DFT results

According to DFT-PBEsol, Pb4SnSe3Te2 [I4mm, tetragonal] (-1% isotropic strain within the (001) plane) has an energy relative to the unstrained cell of 2.724 meV/atom and a mean in-plane stress, positive in tension of -1.445 GPa.